First-principles data

Crystal & Symmetry & Method & Phonon-limited resistivity at 300 K [μΩ cm] \\
\hline
Mn-Pt compound MnPt$_{2}$ & I4$_{1}$/amd, no. 141 & PBEsol & 20.0 \\
Nb-Pd compound NbPd$_{4}$ & I4/m, no. 87 & r²SCAN & 25.0 \\
Nd-Ga compound Nd$_{3}$Ga & Pm-3m, no. 221 & r²SCAN & 130.0 \\
CrP$_{2}$ (chromium phosphide) & C2/m, no. 12 & r²SCAN & 46.0 \\
La$_{3}$Ir$_{2}$B$_{2}$N$_{3}$ & I4/mmm, no. 139 & PBEsol + spin-orbit coupling & 46.0 \\
LaIrP (lanthanum iridium phosphide) & I4$_{1}$md, no. 109 & PBEsol + spin-orbit coupling & 130.0 \\
Y$_{2}$Al$_{3}$Si$_{2}$ (yttrium aluminum silicide) & C2/m, no. 12 & r²SCAN & 15.0 \\
Mg-Pd-Bi compound MgPd$_{6}$Bi & P4/mmm, no. 123 & PBEsol + spin-orbit coupling & 25.0 \\